Simulation summary

(001) orthorhombic BaGeSr surface (Pnma, #62) by r2SCAN meta-GGA (remark: on (001), with the saddle 0.06 eV below the gas) -> NH3 dissociation barrier starting from the gas-phase molecule at the r2SCAN level 0.00 eV
rock-salt PbSe by RPA on RPBE's orbitals, for r²SCAN+rVV10's lowest face -> γ_RPA 0.40 J/m2
zincite (OZn) by r2SCAN meta-GGA -> weighted surface energy γ̄ (Wulff shape) 1.25 J/m2, relative area of the most exposed facet family in the Wulff construction 39 %, degree of flatness of the equilibrium particle shape 1, formation energy of a 5 nm nanoparticle -1.512 eV/atom
hexagonal Fe5Si3 (P63/mcm, #193) by r2SCAN meta-GGA -> density 6.62 g/cm^3, energy relative to the most stable decomposition products 6 meV per atom, cohesive energy E_c 4.91 eV/atom, density of states at the Fermi level 0.57 per eV per atom; vs experiment: density = 6.474 g/cm³ (X-ray)
CuGe2As3 (Cc) by r2SCAN meta-GGA -> V/N 22 A^3/atom
monoclinic Eu4N4Zr (C2/m, #12) by r2SCAN meta-GGA -> calculated band gap 0.0 eV
TlGaCl6 (P21212) by HSE06 hybrid DFT -> calculated smallest direct band-gap energy E_g,dir 2.18 eV, calculated fundamental gap including spin–orbit effects 2.10 eV
hexagonal-diamond Ge (P63/mmc) by HSE06 hybrid DFT -> calculated band gap 0.4 eV